Calculated properties

PdNiAu6 (I4/mmm), (100) surface, 4.0 Å film; DFT (PBEsol); magnetic moment 0.10 μB/atom
Ni2CuAl (R-3m); DFT (r2SCAN) (remark: doubtful: the average over energy may be far from the value at the Fermi level itself, and can even change the other way); spin polarization around the Fermi energy -39.54 %